Computed values

monoclinic Cu2ZnGeTeSe3 (Cm) by DFT (r2SCAN) => average bond length from Te to its 4 closest atoms 2.578 Å, average bond length from Se to its 4 closest atoms 2.432 Å
monoclinic Cd5HgS3Te3 (Cm) by DFT (r2SCAN) => average bond length from Te to its 4 closest atoms 2.809 Å
monoclinic ordered La2Te2.75S0.25 (C2) by hybrid DFT (HSE06) => average bond length from Te to its 4 closest atoms 3.226 Å, average bond length from S to its 4 closest atoms 2.946 Å
monoclinic CuCd2GaTe3S (Cm) by hybrid DFT (HSE06) => average bond length from Te to its 4 closest atoms 2.732 Å, average bond length from S to its 4 closest atoms 2.462 Å
Sc4Te3Se3 (C2) by hybrid DFT (HSE06) => average bond length from Te to its 4 closest atoms 2.880 Å, average bond length from Se to its 4 closest atoms 2.763 Å
FeAsTe (P21/c) by DFT (r2SCAN) => average bond length from Te to its 4 closest atoms 2.610 Å
monoclinic Ag2CdSnTe3Se (Cm) by hybrid DFT (HSE06) => average bond length from Te to its 4 closest atoms 2.804 Å
orthorhombic Cu2HgGeTe2S2 (Pmn2_1) by DFT (r2SCAN) => average bond length from Te to its 4 closest atoms 2.635 Å